Ag(Zn) in Y2CuZnAs2O2 [P-4m2] (substitution level 1/4) was studied in vdW-DF2, where its N(E) within ~0.4 eV of EF equals 0.257 states/eV per atom. Within evGW@r²SCAN, neutral Sb(In) in InAl3P2Sb2 [P3m1] (32-atom supercell) is found to have a calculated largest gap near EF of 0.456 eV and a calculated energy separation between the highest filled and lowest empty states of 0.456 eV. CsSrCl3 [P4/mbm] was studied in r2SCAN, where its calculated minimum direct band gap equals 5.993 eV. The (010) surface of Ti3Ir [Immm] (8.8 Å film) was studied in r2SCAN, where its WF equals 4.41 eV. Within PBEsol, a neutral Cs vacancy (16-fold site) in Cs4BeP2 [R-3m] (28-atom cell) (remark: doubtful) is found to have a total spin moment ms of the cell of 0.223 μB and a highest spin magnetic moment among all atomic sites of 0.015 μB. Within HSE06, Se substituting for Zn in Ag2ZnSiO4 [Pc] (1 in 4) is found to have a calculated largest gap near EF of 2.015 eV and a calculated energy separation between the highest filled and lowest empty states of 2.015 eV. In(Mg) in MgLa5Sc2 [I4mm] (substitution level 1/4) was studied in HISS (remark: doubtful: the cells may differ in a second way, such as a distortion that only some of them made, so their differences needn't come from the stated change), where its N(E) within ~0.4 eV of EF equals 1.100 states/eV per atom. Within r2SCAN, Br(F) in RbH2OF [Pnma] (substitution level 1/8) is found to have a lattice parameter a of 8.075 Å, a b-axis length of 4.284 Å, a unit-cell parameter c of 8.662 Å, a mean dopant-site bond length (CN = 2) of 2.226 Å and a per-atom volume change ΔV/V0 of 8.471 %. A neutral I-on-Br antisite (5-fold site) in Cs2ThBr5I [I4mm] (36-atom cell, from the pure elements) was studied in PET-OMat-S (machine-learned potential), where its formation energy E_f equals 0.63 eV. Within r2SCAN, P(N) in LaNiN [P42/mmc] (substitution level 1/8) is found to have a N(E) within ~0.4 eV of EF of 0.478 states/eV per atom. MgV2Rh3 [P4/mmm] was studied in SevenNet-0 (machine-learned potential), where its V/N equals 14.4 Å3/atom. Within LDA, the (11-20) surface of Co4Pd2Ni [R3m] (6.4 Å film) is found to have a N(E) within ~0.2 eV of EF of 1.227 states/eV per atom, a near-EF spin polarization of -68.23 % and a highest spin magnetic moment among all atomic sites of 1.952 μB. Within HSE06, neutral V(Cu) in Y3CuAl3 [P-1] (28-atom supercell) is found to have a N(E) within ~0.4 eV of EF of 0.620 states/eV per atom. Within LDA, Sb(S) in HgIn4P4S [R3m] (substitution level 1/4) (remark: doubtful: the moment doesn't fit the electron count, so bands are partly filled on this k-mesh) is found to have a total spin moment ms of the cell of 0.595 μB and a highest spin magnetic moment among all atomic sites of 0.246 μB. As measured, undoped ZnTiO3 (R-3) has a band gap of 3.1 eV. As(O) in LiNbO3-type ZnTiO3 [R3c] (substitution level 1/24) was studied in SCAN+rVV10, where its calculated largest gap near EF equals 0.855 eV and its calculated energy separation between the highest filled and lowest empty states equals 0.855 eV. Within optPBE-vdW, a sheet of Sn4PtS5Se5 [Cm] (1 layer) (remark: doubtful) is found to have an electron affinity (EA) of 5.14 eV. The (010) surface plane of Hf2CoSn [P21/m] (film thickness 5.4 Å) was studied in r2SCAN, where its mean nearest-neighbor separation equals 2.530 Å, its geometric slab thickness excluding atomic radii equals 4.430 Å and its minimum interatomic distance equals 2.417 Å. Ca2ZnGa6 [C2/m] was studied in WC (remark: doubtful: it includes the strain energy of another functional's geometry), where its heat of formation equals -0.36 eV/atom. Within PBEsol, FeCu4S4 [I-42m] is found to have a lattice parameter a of 5.261 Å and a unit-cell parameter c of 10.43 Å. Within MS-PBEl, Sr3SiO5 [P4/ncc] (remark: doubtful: it includes the strain energy of another functional's geometry) is found to have a heat of formation of -2.92 eV/atom. La(Ba) in BaRh3Ge2 [P6/mmm] (substitution level 1/6) was studied in HISS, where its N(E) within ~0.4 eV of EF equals 0.239 states/eV per atom. CsRbAg2Br6 [I-4m2] was studied in PBEsol, where its N(E) within ~0.4 eV of EF equals 0.243 states/eV per atom and its mixing enthalpy with respect to I4/m RbAgBr3 and I4/m CsAgBr3 equals 0.456 meV atom⁻¹. Fe3H4O2F8 [C2/m] was studied in PBEsol (remark: not the ground state), where its N(E) within ~0.4 eV of EF equals 0.412 states/eV per atom, its near-EF spin polarization equals -96.91 % and its highest spin magnetic moment among all atomic sites equals 3.918 μB. Within LDA, W(V) in A15 V3As (substitution level 1/24) (remark: doubtful: it includes the strain energy of another functional's geometry) is found to have an energy of substitution of 0.75 eV. Within r2SCAN, In(Pd) (next to 6 Pd and 8 Sc) in Sc4RhPd3 [P4/mmm] (substitution level 1/12) is found to have a lattice parameter a of 3.255 Å, a unit-cell parameter c of 13.44 Å, a mean dopant-site bond length (CN = 14) of 3.090 Å and a per-atom volume change ΔV/V0 of 1.505 %. Within SCAN+rVV10, NiAs-type AlP [P63/mmc] is found to have a N(E) within ~0.4 eV of EF of 0.153 states/eV per atom. Experimentally, undoped ZnS0.5Te0.5 (alloy) has a band gap of 2.36 eV. Within r²SCAN+SOC, neutral V(Zn) (next to 3 S and 1 Te) in Zn2STe [R3m] (32-atom supercell) is found to have a calculated largest gap near EF of 1.242 eV and a calculated energy separation between the highest filled and lowest empty states of 0.000 eV. Cl substituting for S in Na3VO3S [R3c] (1 in 4) was studied in CAM-B3LYP (remark: doubtful), where its calculated largest gap near EF equals 5.457 eV. Pb(In) in TiAuIn2 [P4/mmm] (substitution level 1/16) was studied in r2SCAN, where its N(E) within ~0.4 eV of EF equals 0.512 states/eV per atom. Si(P) (site 2 of 2) in GaAl6P4As3 [Imm2] (substitution level 1/8) was studied in r2SCAN, where its lattice parameter a equals 3.952 Å, its b-axis length equals 27.72 Å, its unit-cell parameter c equals 5.550 Å, its mean dopant-site bond length (CN = 4) equals 2.431 Å and its per-atom volume change ΔV/V0 equals 1.015 %. Within PBEsol, the (010) surface of InGa2BAs4 [Cm] (3.9 Å film) is found to have a calculated minimum direct band gap of 1.594 eV. Within PBEsol, neutral V(F) in CsSnF2Br [Cm] (vs. pure elements, 35 atoms/cell) is found to have a formation energy E_f of 4.76 eV.